DFT results

4H-carborundum [P63mc], interstitial Ti, global-minimum configuration found for each charge state by DD-r2SCAN (remark: the spin is unsure; not checked against measurements) -> relaxation volume of the defect with charge 0 12.8 Å^3, formation energy sensitivity to equibiaxial tensile strain in the (001) plane for the defect with charge 0, ∂E_form/∂ε -482 meV/%, minimum ∂E_form/∂ε over orientations, uniaxial tension along [100] with lateral relaxation, charge state 0 -248 meV/%, strain derivative of the defect formation energy for uniaxial stress along [100] (tensile strain positive), charge state 0, maximum over defect orientations -165 meV/%
the gas-phase dissociative ionization e⁻ + Hacac → CH3C(O)CHC(CH2)OH⁺ (rearranged) + H + 2 e⁻, parent molecule: acetylacetone (enol) by B2GP-PLYP-D3(BJ)//ωB97X-D3(BJ) (remark: this method's mean absolute error is over its lab check's limit) -> thermochemical reaction threshold ΔE(0 K) 12.36 eV
BH3* → BH2* + H* on Ir(111) already carrying 7.8 × 10¹⁴ F adatoms/cm², A = 1.03 nm² by RPBE//rev-vdW-DF2 (remark: not checked against measurements) -> energy of reaction with all species adsorbed separately 0.20 eV
CH2COH* on Rh(111) by rev-vdW-DF2 -> net adsorbate charge (Bader partitioning of the electron density) -0.12 e, work-function difference between the surface with and without the adsorbate, one adsorbate per 1.01 nm² -0.16 eV, highest harmonic vibrational frequency of the adsorbate 3381 cm^-1
w-AlN(0001) capacitor with RuO2-terminated SrRuO3(001) electrodes under short-circuit boundary conditions, 8 cation planes thick, cubic perovskite SrRuO3 strained to fit the film, single domain by r2SCAN+rVV10 (remark: not checked against measurements) -> mean bulk cation–anion polar displacement along the out-of-plane direction 0.59 Å
Al on the Hf sublattice paired with a missing O atom at the 180° ferroelectric domain wall on (100) in polar orthorhombic (Pca2₁) HfO2, tetragonal order retained and polar layers in registry across the DW, defect charge +1, sites (0, 0, 0) and (0.25, -0.25, 0.25) of the nonpolar reference cell, O site coordination 3, 1 pair/51 Å² of DW, DW propagation by intra-tetrahedral O displacement by PBEsol on r2SCAN+rVV10 geometries (remark: not checked against measurements; the wall slides freely from some places; the fixed cell favours places midway through a step; depends on the cell's width; a well on the path isn't counted; uncorrected for its images' field, which can attract the wall) -> overall DW propagation barrier across the defect site (easier direction) 0.539 eV, overall DW propagation barrier across the defect site (harder direction) 1.175 eV
scandium trialuminide [Pm-3m], S bound to the Al vacancy by PBEsol on rescaled r2SCAN geometries (remark: not checked against measurements) -> log₁₀ cv for 50% S trapping at 100 °C (cv in vacancies per host atom) -42.8, log₁₀ cv for 50% S trapping at 400 °C (cv in vacancies per host atom) -23.9, log₁₀ cv for 50% S trapping at 800 °C (cv in vacancies per host atom) -15.1
amorphous hydrogenated carbon (a-C:H) containing 36 at.% hydrogen (C96H54 model), reaction C=C + HF → C(F)-CH of one molecule with one C=C bond, at one 1.37 Å bond picked for a low product, with the attacked C bonded to 1 H and 2 C, and the double bond's other C to 3 C at angles of 108° and 127° to the bond by PBE0-D3(BJ) on r2SCAN+rVV10 geometries (remark: the glass is a bond-switching model) -> calculated Eg(Γ) before the molecule arrives 3.67 eV, calculated Eg (supercell, Γ, pre-reaction complex) 3.67 eV, calculated Eg(Γ) at the transition state 3.09 eV, calculated Γ-point electronic gap of the cell in the reaction's final state 3.60 eV
gas-phase reaction SiCl3CH3 → CH3 + SiCl3 by ωB97M(2)//PBE0-D3(BJ) (remark: not checked against measurements) -> ΔH_rxn at 298 K 401.5 kJ/mol
H2O adsorbed on amorphous Si3N4 with 4.3 NH2 and 4.3 NH per nm², coverage 0.86 per nm², intact by r2SCAN+rVV10 (remark: one small patch, and a learned potential made the glass; the surface is metastable, as it has a lower form) -> d_min(H···N) for O-H···N hydrogen bonds donated by the adsorbate 1.97 Å, largest change in d(O–H) from the free to the adsorbed molecule 0.019 Å
(2×1) phase of H-capped Si(001), reaction GeH3SiH3(g) + H* → SiH3* + GeH4(g) (exchange with a surface group; the two bonds swap partners) at a surface Ge atom next to Ge, simulation cell of area 2.36 nm² by transition-state theory on HSE06-D3(BJ)//r2SCAN+rVV10 (remark: not checked against measurements) -> log10 of the rate constant (s⁻¹) for reaction from the adsorbed state at 800 °C 3.0, log10 of the rate constant (s⁻¹) for reaction from the adsorbed state at 1000 °C 4.7
hydroxylated MgO(111), with 13.1 bridging OH per nm², band of the torsion of CH3 bonded to Si (mixed with the motion of the slab's own bonds; 2 modes per cell) at the reacting site after the step O-H* + SiMe3(NMe2) → O-SiMe3* + HNMe2, simulation cell of 0.9 nm² by r2SCAN+rVV10 (remark: the product may have lower forms; less sure, as it couples to atoms that were held) -> contrib. of named motion to band 59 %
carbon [Fd-3m], under [110] uniaxial tensile stress by r2SCAN -> transverse strain ε_[001] under an applied tensile strain of 15% -1.4 %, transverse strain ε_[001] under an applied tensile strain of 17.5% -1.6 %
gaseous GeN, name: germanium mononitride by r2SCAN-D4//ωB97X-D3(BJ) (remark: not checked against measurements) -> ionization energy (adiabatic) 9.41 eV, vertical electron affinity (VEA) 2.70 eV, adiabatic electron affinity 2.74 eV, VDE of the anion 2.67 eV
antipolar orthorhombic (Pbca) Hf0.5Zr0.5O2 with Sc on 3.12% of the cation sites and Ta on 3.12% of the cation sites, stress-free, one quasi-random Hf15Zr15ScTaO64 cell by r2SCAN (remark: not checked against measurements) -> minimum pseudocubic lattice parameter 5.019 Å, intermediate axis length of the pseudocubic unit cell 5.075 Å, longest edge of the pseudocubic cell 5.242 Å
bare Cu(111) surface, pentakis(dimethylamido)tantalum adsorbed on a full inhibitor layer of acetylacetone (enol) (bound by Hacac → C5H7O2* + ½ H2; 2.7 per nm²), supercell area of 1.48 nm² by optB88-vdW//r2SCAN+rVV10 (remark: not checked against measurements) -> E_ads of the molecule (negative = bound) -0.88 eV
titanium monoboride [Pnma] by r2SCAN + Boltzmann transport (remark: this method missed its lab check) -> phonon-limited electrical resistivity along a at 295 K 24.5 uOhm cm, phonon-limited electrical resistivity along b at 295 K 9.72 uOhm cm, phonon-limited electrical resistivity along c at 295 K 21.3 uOhm cm, ρph,avg at 295 K (average over directions) 15.7 uOhm cm
system of two uncharged Ne atoms in free space, state: lowest found, ratio: interaction energy / unscreened nuclear repulsion energy by scalar-relativistic r2SCAN (remark: this method missed its lab check on noble gases' repulsion below 80 eV) -> screening function χ at an internuclear separation of 0.1 Å 0.531, screening function χ at an internuclear separation of 0.125 Å 0.466, screening function χ at an internuclear separation of 0.15 Å 0.413, screening function χ at an internuclear separation of 0.2 Å 0.333, screening function χ at an internuclear separation of 0.25 Å 0.273, screening function χ at an internuclear separation of 0.3 Å 0.221
tetragonal (P42/nmc) HfO2 with Sm on 6.25% of the cation sites and compensating vacancies on 1.56% of the O sites, stress-free, one quasi-random Hf30Sm2O63 cell by HSE06 (remark: the same calculation in r2SCAN+rVV10 missed its lab check; the tetragonal cell is distorted, and is tetragonal only on average) -> average clamped static dielectric constant 33.8, smallest principal static relative permittivity, strain-clamped 23.5, intermediate principal static κ at fixed strain 36.3, highest principal component of the static clamped-strain permittivity 41.6
B-ditantalum pentoxide, substitutional Ir on the Ta site by r2SCAN -> Ir–O nearest-neighbour bond length for charge 0 1.83 Å, off-center displacement of Ir (charge state 0) 0.14 Å, Ir–O nearest-neighbour bond length for charge -1 1.93 Å, off-center displacement of Ir (charge state -1) 0.18 Å, Ir–O nearest-neighbour bond length for charge -2 1.97 Å, off-center displacement of Ir (charge state -2) 0.20 Å
5-layer stack of BN in Ab Ca Ab Ba Ac stacking, sites labeled bottom to top, uppercase for anions and lowercase for cations by optB86b-vdW (remark: not checked against measurements) -> ⟨φ⟩_2 − ⟨φ⟩_1 (layer averages of the electrostatic potential at the atoms, numbered from the lowest layer) -112.5 mV, ⟨φ⟩_3 − ⟨φ⟩_2 (layer averages of the electrostatic potential at the atoms, numbered from the lowest layer) 139.7 mV, ⟨φ⟩_4 − ⟨φ⟩_3 (layer averages of the electrostatic potential at the atoms, numbered from the lowest layer) 5.9 mV, ⟨φ⟩_5 − ⟨φ⟩_4 (layer averages of the electrostatic potential at the atoms, numbered from the lowest layer) 114.6 mV
free-standing slab model of the anatase (I41/amd) TiO2 (001) surface containing 6 cation layers, (2×2) surface cell of 57 Å², 3 HF adsorbed per side by r2SCAN+rVV10 (remark: not checked against measurements) -> mean surface M–(μ_3-O) bond distance 1.95 Å, average net atomic charge (Bader) of surface oxygen with 3 cation neighbors -1.18 e, average M–OH bond length for surface OH coordinated to 2 cations 2.12 Å, average Bader charge of surface OH bonded to 2 cations -0.62 e, mean surface M–(μ_1-H2O) distance 2.12 Å, average net charge from Bader analysis of surface H2O coordinated to 1 metal center 0.08 e
bare m-WO3(001), reaction MoO2Cl2 → MoO2Cl* + Cl* (dissociative adsorption), surface supercell of 1.08 nm² by HSE06-D3(BJ)//r2SCAN+rVV10 (remark: not checked against measurements) -> ΔE_ads before reaction (negative if bound) -1.03 eV, E_rxn (product vs. separated reactants) -0.56 eV
gaseous EtPO3H2, name: ethylphosphonic acid by ωB97M-V//ωB97X-D3(BJ) (remark: not checked against measurements) -> ionization energy (adiabatic) 10.02 eV